Computed values

[r2SCAN] YCo3Ag3 (Cmcm): ΔHf = -0.09 eV per atom
[r2SCAN+rVV10] niobium molybdenum oxide (Nb₂MoO₇) (C2/m, #12): ΔHf = -2.64 eV per atom
[r2SCAN] Fe₂Pd₃Al₆ intermetallic (P3̄m1, #164): ΔHf = -0.57 eV per atom
[r2SCAN] HfNi₃ intermetallic (P6₃/mmc, #194): ΔHf = -0.49 eV per atom
[r2SCAN] Cu₇O₇AsF₅ (Fdd2, #43): ΔHf = -1.22 eV per atom
[r2SCAN] Y₂Cr₃Sn₅ intermetallic (Ibam, #72): ΔHf = -0.21 eV per atom
[r2SCAN+rVV10] bismuth iridium oxide (Bi₂IrO₅) (C2/c, #15): ΔHf = -1.14 eV per atom
[r2SCAN+rVV10] (KrF₂)₂·HF (Cm, #8): ΔHf = -0.51 eV per atom
[r2SCAN] FeCoGe4 (P4/nbm): ΔHf = 0.11 eV per atom
[r2SCAN+U+rVV10] NiSb₃O₆ (P1̄, #2): ΔHf = -1.45 eV per atom
[r2SCAN] tantalum molybdenum carbide (Ta₃Mo₂C₄) (P3̄m1, #164): ΔHf = -0.47 eV per atom
[revTPSS] MnB2 (P6/mmm): ΔHf = -0.38 eV per atom [lab value: formation enthalpy = -94.14 kJ/mol (298 K)]
[r2SCAN+rVV10] Al₂BeGe₂As₄ (C2, #5): ΔHf = -0.36 eV per atom
[r2SCAN+rVV10] aluminum tantalum nitride (AlTa₃N₆) (Ia3̄, #206): ΔHf = -1.31 eV per atom
[r2SCAN+rVV10] ScSb₃S₆ (P2₁/m, #11): ΔHf = -0.75 eV per atom
[r2SCAN] FePd3Si2 (P21/m): ΔHf = -0.50 eV per atom